According to r2SCAN+rVV10, a (001) slab of AlPS4 (aluminium thiophosphate) (C2/m) has an ionization energy of 6.45 eV. According to r2SCAN+rVV10, a (010) slab of Bi2O2S (bismuth oxysulphide) (Pnnm) has an ionization energy of 5.70 eV.